Calculated properties

Q: What does PET-OMat-S+D3(BJ) (machine-learned potential) give for LaLuO3 [P21/m] (+2.4% (100) biaxial strain)?
A: The strain energy per atom is 11.14 meV per atom and the average in-plane stress (σxx + σyy)/2 (tensile > 0) is 4.995 GPa.